Computed values

LDA predicts that a neutral phosphorus-on-arsenic antisite (P(As)) in orthorhombic GaAlIn2P3As [Amm2, no. 38] (pure-element reservoirs, 32-atom supercell) (remark: doubtful: it includes the strain energy of another functional's geometry) has a formation energy E_f of -0.14 eV.

rev-vdW-DF2 predicts that a sheet of orthorhombic GeS [Pnma] (4 layers) (remark: doubtful) has an orientationally averaged effective hole mass (harmonic average) of 2.248 m₀.

r²SCAN gives bismuth at the tin position (Bi(Sn)) in hexagonal SnMoS4 (tin molybdenum sulfide) [P-6m2, no. 187] (substituted fraction x = 1/4) a theoretical E_gap (HOMO-LUMO) of 0.000 eV.

LDA gives the (110) surface of LiSn [P2/m] (8.1 Å film) a work function of 3.97 eV.